Computed values

Q: What does r2SCAN shifted to the HSE06 gap give for Na<sub>2</sub>CeCuF<sub>8</sub> (P-1, no. 2)?
A: The absorption threshold for vertical transitions at α = 1 μm⁻¹ is 3.31 eV, the theoretical blueshift of the absorption onset from the bandgap is 0.26 eV, the absorption threshold for vertical transitions at α = 10 μm⁻¹ is 3.43 eV, the direct absorption coefficient at 589 nm is 0.00 per μm and the ideal solar conversion efficiency of a 0.5 micron thick PV cell without phonon-assisted absorption is 2.3 %.

Task: estimate the r2SCAN+U shifted to the HSE06 gap result for barium manganese carbonate (R-3, no. 148).
Answer: absorption threshold for vertical transitions at α = 1 μm⁻¹ 5.48 eV, theoretical blueshift of the absorption onset from the bandgap 0.33 eV, absorption threshold for vertical transitions at α = 10 μm⁻¹ 6.02 eV, direct absorption coefficient at 589 nm 0.00 per μm and ideal solar conversion efficiency of a 0.5 micron thick PV cell without phonon-assisted absorption 0.0 %

Task: estimate the r2SCAN+U shifted to the HSE06 gap result for MgMnO2 (Pmmn).
Answer: absorption threshold for vertical transitions at α = 1 μm⁻¹ 4.45 eV, theoretical blueshift of the absorption onset from the bandgap 0.83 eV, absorption threshold for vertical transitions at α = 10 μm⁻¹ 5.23 eV, direct absorption coefficient at 589 nm 0.00 per μm and ideal solar conversion efficiency of a 0.5 micron thick PV cell without phonon-assisted absorption 0.0 %

Task: estimate the r2SCAN shifted to the HSE06 gap result for Ca<sub>4</sub>H<sub>5</sub>Si<sub>3</sub>B<sub>5</sub>O<sub>20</sub> (P1, no. 1).
Answer: absorption threshold for vertical transitions at α = 1 μm⁻¹ 8.05 eV, theoretical blueshift of the absorption onset from the bandgap 0.60 eV, absorption threshold for vertical transitions at α = 10 μm⁻¹ 8.97 eV, direct absorption coefficient at 589 nm 0.00 per μm and ideal solar conversion efficiency of a 0.5 micron thick PV cell without phonon-assisted absorption 0.0 %

Q: What does r2SCAN+U shifted to the HSE06 gap give for Rb2KCeCl6 (P21/c)?
A: The absorption threshold for vertical transitions at α = 1 μm⁻¹ is 6.36 eV, the theoretical blueshift of the absorption onset from the bandgap is 1.49 eV, the absorption threshold for vertical transitions at α = 10 μm⁻¹ is 7.32 eV, the direct absorption coefficient at 589 nm is 0.00 per μm and the ideal solar conversion efficiency of a 0.5 micron thick PV cell without phonon-assisted absorption is 0.0 %.

Task: estimate the r2SCAN+rVV10 shifted to the HSE06 gap result for Cs<sub>2</sub>HgBr<sub>2</sub>F<sub>2</sub> (I4/mmm, no. 139).
Answer: absorption threshold for vertical transitions at α = 1 μm⁻¹ 4.16 eV, theoretical blueshift of the absorption onset from the bandgap 0.78 eV, absorption threshold for vertical transitions at α = 10 μm⁻¹ 4.64 eV, direct absorption coefficient at 589 nm 0.00 per μm and ideal solar conversion efficiency of a 0.5 micron thick PV cell without phonon-assisted absorption 0.0 %

Task: estimate the r2SCAN shifted to the HSE06 gap result for Na<sub>2</sub>ZnAlF<sub>7</sub> (Imma, no. 74).
Answer: absorption threshold for vertical transitions at α = 1 μm⁻¹ 8.68 eV, theoretical blueshift of the absorption onset from the bandgap 1.31 eV, absorption threshold for vertical transitions at α = 10 μm⁻¹ 9.47 eV, direct absorption coefficient at 589 nm 0.00 per μm and ideal solar conversion efficiency of a 0.5 micron thick PV cell without phonon-assisted absorption 0.0 %

Q: What does r2SCAN+rVV10 shifted to the HSE06 gap give for NaTl<sub>2</sub>InBr<sub>6</sub> (R-3, no. 148)?
A: The absorption threshold for vertical transitions at α = 1 μm⁻¹ is 3.58 eV, the theoretical blueshift of the absorption onset from the bandgap is 0.28 eV, the absorption threshold for vertical transitions at α = 10 μm⁻¹ is 4.20 eV, the direct absorption coefficient at 589 nm is 0.00 per μm and the ideal solar conversion efficiency of a 0.5 micron thick PV cell without phonon-assisted absorption is 0.9 %.

Task: estimate the r2SCAN shifted to the HSE06 gap result for Li2BeSiSe4 (I-4).
Answer: absorption threshold for vertical transitions at α = 1 μm⁻¹ 4.13 eV, theoretical blueshift of the absorption onset from the bandgap 0.55 eV, absorption threshold for vertical transitions at α = 10 μm⁻¹ 4.27 eV, direct absorption coefficient at 589 nm 0.00 per μm and ideal solar conversion efficiency of a 0.5 micron thick PV cell without phonon-assisted absorption 0.0 %

Q: What does r2SCAN shifted to the HSE06 gap give for Na<sub>4</sub>Si<sub>2</sub>S<sub>5</sub> (P-1, no. 2)?
A: The absorption threshold for vertical transitions at α = 1 μm⁻¹ is 4.33 eV, the theoretical blueshift of the absorption onset from the bandgap is 0.13 eV, the absorption threshold for vertical transitions at α = 10 μm⁻¹ is 4.64 eV, the direct absorption coefficient at 589 nm is 0.00 per μm and the ideal solar conversion efficiency of a 0.5 micron thick PV cell without phonon-assisted absorption is 0.0 %.

Q: What does r2SCAN+rVV10 shifted to the HSE06 gap give for Fr<sub>2</sub>YbI<sub>4</sub> (I4/mmm, no. 139)?
A: The absorption threshold for vertical transitions at α = 1 μm⁻¹ is 3.16 eV, the theoretical blueshift of the absorption onset from the bandgap is 0.12 eV, the absorption threshold for vertical transitions at α = 10 μm⁻¹ is 4.00 eV, the direct absorption coefficient at 589 nm is 0.00 per μm and the ideal solar conversion efficiency of a 0.5 micron thick PV cell without phonon-assisted absorption is 3.0 %.

Task: estimate the r2SCAN shifted to the HSE06 gap result for ν-DyBO3 (P-1) (remark: 4f levels left out).
Answer: absorption threshold for vertical transitions at α = 1 μm⁻¹ 7.50 eV, theoretical blueshift of the absorption onset from the bandgap 0.23 eV, absorption threshold for vertical transitions at α = 10 μm⁻¹ 7.91 eV, direct absorption coefficient at 589 nm 0.00 per μm and ideal solar conversion efficiency of a 0.5 micron thick PV cell without phonon-assisted absorption 0.0 %

Task: estimate the r2SCAN shifted to the HSE06 gap result for LaSnF7 (P21).
Answer: absorption threshold for vertical transitions at α = 1 μm⁻¹ 7.99 eV, theoretical blueshift of the absorption onset from the bandgap 0.23 eV, absorption threshold for vertical transitions at α = 10 μm⁻¹ 8.75 eV, direct absorption coefficient at 589 nm 0.00 per μm and ideal solar conversion efficiency of a 0.5 micron thick PV cell without phonon-assisted absorption 0.0 %

Q: What does r2SCAN shifted to the HSE06 gap give for FrTaF<sub>6</sub> (R-3, no. 148)?
A: The absorption threshold for vertical transitions at α = 1 μm⁻¹ is 8.67 eV, the theoretical blueshift of the absorption onset from the bandgap is 0.08 eV, the absorption threshold for vertical transitions at α = 10 μm⁻¹ is 8.71 eV, the direct absorption coefficient at 589 nm is 0.00 per μm and the ideal solar conversion efficiency of a 0.5 micron thick PV cell without phonon-assisted absorption is 0.0 %.

Q: What does r2SCAN+U shifted to the HSE06 gap give for Li<sub>2</sub>CaCrO<sub>4</sub> (I-42m, no. 121)?
A: The absorption threshold for vertical transitions at α = 1 μm⁻¹ is 4.16 eV, the theoretical blueshift of the absorption onset from the bandgap is 0.04 eV, the absorption threshold for vertical transitions at α = 10 μm⁻¹ is 4.24 eV, the direct absorption coefficient at 589 nm is 0.00 per μm and the ideal solar conversion efficiency of a 0.5 micron thick PV cell without phonon-assisted absorption is 0.0 %.

Q: What does r2SCAN shifted to the HSE06 gap give for potassium fluotantalate (Pnma, no. 62)?
A: The absorption threshold for vertical transitions at α = 1 μm⁻¹ is 8.03 eV, the theoretical blueshift of the absorption onset from the bandgap is 0.13 eV, the absorption threshold for vertical transitions at α = 10 μm⁻¹ is 8.66 eV, the direct absorption coefficient at 589 nm is 0.00 per μm and the ideal solar conversion efficiency of a 0.5 micron thick PV cell without phonon-assisted absorption is 0.0 %.

Q: What does r2SCAN shifted to the HSE06 gap give for potassium tetracyanopalladate (P2<sub>1</sub>/c, no. 14)?
A: The absorption threshold for vertical transitions at α = 1 μm⁻¹ is 5.47 eV, the theoretical blueshift of the absorption onset from the bandgap is 0.00 eV, the absorption threshold for vertical transitions at α = 10 μm⁻¹ is 5.53 eV, the direct absorption coefficient at 589 nm is 0.00 per μm and the ideal solar conversion efficiency of a 0.5 micron thick PV cell without phonon-assisted absorption is 0.0 %.

Task: estimate the r2SCAN shifted to the HSE06 gap result for LaAsO<sub>3</sub> (P2<sub>1</sub>/c, no. 14).
Answer: absorption threshold for vertical transitions at α = 1 μm⁻¹ 4.92 eV, theoretical blueshift of the absorption onset from the bandgap 0.00 eV, absorption threshold for vertical transitions at α = 10 μm⁻¹ 5.35 eV, direct absorption coefficient at 589 nm 0.00 per μm and ideal solar conversion efficiency of a 0.5 micron thick PV cell without phonon-assisted absorption 0.0 %

Task: estimate the r2SCAN+rVV10 shifted to the HSE06 gap result for C<sub>16</sub>H<sub>20</sub>CoN<sub>14</sub>S<sub>2</sub> (P-1, no. 2).
Answer: absorption threshold for vertical transitions at α = 1 μm⁻¹ 4.90 eV, theoretical blueshift of the absorption onset from the bandgap 1.04 eV, absorption threshold for vertical transitions at α = 10 μm⁻¹ 4.96 eV, direct absorption coefficient at 589 nm 0.00 per μm and ideal solar conversion efficiency of a 0.5 micron thick PV cell without phonon-assisted absorption 0.0 %

Task: estimate the r2SCAN shifted to the HSE06 gap result for Na<sub>2</sub>LiPS<sub>4</sub> (I-42m, no. 121).
Answer: absorption threshold for vertical transitions at α = 1 μm⁻¹ 4.33 eV, theoretical blueshift of the absorption onset from the bandgap 0.92 eV, absorption threshold for vertical transitions at α = 10 μm⁻¹ 5.13 eV, direct absorption coefficient at 589 nm 0.00 per μm and ideal solar conversion efficiency of a 0.5 micron thick PV cell without phonon-assisted absorption 0.1 %

Task: estimate the r2SCAN shifted to the HSE06 gap result for Bi<sub>2</sub>CdHfO<sub>6</sub> (R3, no. 146).
Answer: absorption threshold for vertical transitions at α = 1 μm⁻¹ 4.32 eV, theoretical blueshift of the absorption onset from the bandgap 0.18 eV, absorption threshold for vertical transitions at α = 10 μm⁻¹ 4.34 eV, direct absorption coefficient at 589 nm 0.00 per μm and ideal solar conversion efficiency of a 0.5 micron thick PV cell without phonon-assisted absorption 0.0 %

Task: estimate the r2SCAN shifted to the HSE06 gap result for Ca<sub>2</sub>H<sub>2</sub>(CN<sub>2</sub>) (P-3m1, no. 164).
Answer: absorption threshold for vertical transitions at α = 1 μm⁻¹ 5.06 eV, theoretical blueshift of the absorption onset from the bandgap 1.03 eV, absorption threshold for vertical transitions at α = 10 μm⁻¹ 5.11 eV, direct absorption coefficient at 589 nm 0.00 per μm and ideal solar conversion efficiency of a 0.5 micron thick PV cell without phonon-assisted absorption 0.0 %

Q: What does r2SCAN shifted to the HSE06 gap give for barium orthotellurate (R-3, no. 148)?
A: The absorption threshold for vertical transitions at α = 1 μm⁻¹ is 4.94 eV, the theoretical blueshift of the absorption onset from the bandgap is 0.59 eV, the absorption threshold for vertical transitions at α = 10 μm⁻¹ is 5.52 eV, the direct absorption coefficient at 589 nm is 0.00 per μm and the ideal solar conversion efficiency of a 0.5 micron thick PV cell without phonon-assisted absorption is 0.0 %.

Q: What does r2SCAN+rVV10 shifted to the HSE06 gap give for Na<sub>2</sub>Ag<sub>2</sub>CaBr<sub>6</sub> (C2/m, no. 12)?
A: The absorption threshold for vertical transitions at α = 1 μm⁻¹ is 4.62 eV, the theoretical blueshift of the absorption onset from the bandgap is 0.64 eV, the absorption threshold for vertical transitions at α = 10 μm⁻¹ is 5.40 eV, the direct absorption coefficient at 589 nm is 0.00 per μm and the ideal solar conversion efficiency of a 0.5 micron thick PV cell without phonon-assisted absorption is 0.0 %.

Task: estimate the r2SCAN+U+rVV10 shifted to the HSE06 gap result for Ni(NH2SO3)2·4H2O (P-1).
Answer: absorption threshold for vertical transitions at α = 1 μm⁻¹ 6.58 eV, theoretical blueshift of the absorption onset from the bandgap 0.69 eV, absorption threshold for vertical transitions at α = 10 μm⁻¹ 6.92 eV, direct absorption coefficient at 589 nm 0.00 per μm and ideal solar conversion efficiency of a 0.5 micron thick PV cell without phonon-assisted absorption 0.0 %

Q: What does r2SCAN shifted to the HSE06 gap give for LiCaOCl (P6<sub>3</sub>mc, no. 186)?
A: The absorption threshold for vertical transitions at α = 1 μm⁻¹ is 6.06 eV, the theoretical blueshift of the absorption onset from the bandgap is 0.33 eV, the absorption threshold for vertical transitions at α = 10 μm⁻¹ is 6.92 eV, the direct absorption coefficient at 589 nm is 0.00 per μm and the ideal solar conversion efficiency of a 0.5 micron thick PV cell without phonon-assisted absorption is 0.0 %.

Task: estimate the r2SCAN shifted to the HSE06 gap result for NaLuAs2O7 (C2).
Answer: absorption threshold for vertical transitions at α = 1 μm⁻¹ 5.82 eV, theoretical blueshift of the absorption onset from the bandgap 0.14 eV, absorption threshold for vertical transitions at α = 10 μm⁻¹ 6.75 eV, direct absorption coefficient at 589 nm 0.00 per μm and ideal solar conversion efficiency of a 0.5 micron thick PV cell without phonon-assisted absorption 0.0 %

Q: What does r2SCAN+rVV10 shifted to the HSE06 gap give for C<sub>7</sub>H<sub>4</sub>Ag<sub>2</sub>O<sub>6</sub>S (C2/c, no. 15)?
A: The absorption threshold for vertical transitions at α = 1 μm⁻¹ is 4.23 eV, the theoretical blueshift of the absorption onset from the bandgap is 0.26 eV, the absorption threshold for vertical transitions at α = 10 μm⁻¹ is 4.40 eV, the direct absorption coefficient at 589 nm is 0.00 per μm and the ideal solar conversion efficiency of a 0.5 micron thick PV cell without phonon-assisted absorption is 0.0 %.

Q: What does r2SCAN+U shifted to the HSE06 gap give for Mg30FeVO32 (P4/mmm)?
A: The absorption threshold for vertical transitions at α = 1 μm⁻¹ is 6.23 eV, the theoretical blueshift of the absorption onset from the bandgap is 3.05 eV, the absorption threshold for vertical transitions at α = 10 μm⁻¹ is 6.70 eV, the direct absorption coefficient at 589 nm is 0.00 per μm and the ideal solar conversion efficiency of a 0.5 micron thick PV cell without phonon-assisted absorption is 0.0 %.

Task: estimate the r2SCAN+rVV10 shifted to the HSE06 gap result for C2O2N2Br2 (P212121).
Answer: absorption threshold for vertical transitions at α = 1 μm⁻¹ 4.15 eV, theoretical blueshift of the absorption onset from the bandgap 0.02 eV, absorption threshold for vertical transitions at α = 10 μm⁻¹ 4.20 eV, direct absorption coefficient at 589 nm 0.00 per μm and ideal solar conversion efficiency of a 0.5 micron thick PV cell without phonon-assisted absorption 0.0 %

Task: estimate the r2SCAN shifted to the HSE06 gap result for NaLiCO3 (P1).
Answer: absorption threshold for vertical transitions at α = 1 μm⁻¹ 7.46 eV, theoretical blueshift of the absorption onset from the bandgap 0.82 eV, absorption threshold for vertical transitions at α = 10 μm⁻¹ 8.39 eV, direct absorption coefficient at 589 nm 0.00 per μm and ideal solar conversion efficiency of a 0.5 micron thick PV cell without phonon-assisted absorption 0.0 %

Task: estimate the r2SCAN+rVV10 shifted to the HSE06 gap result for Li<sub>2</sub>ThSnCl<sub>8</sub> (P-1, no. 2).
Answer: absorption threshold for vertical transitions at α = 1 μm⁻¹ 4.39 eV, theoretical blueshift of the absorption onset from the bandgap 0.12 eV, absorption threshold for vertical transitions at α = 10 μm⁻¹ 4.45 eV, direct absorption coefficient at 589 nm 0.00 per μm and ideal solar conversion efficiency of a 0.5 micron thick PV cell without phonon-assisted absorption 0.0 %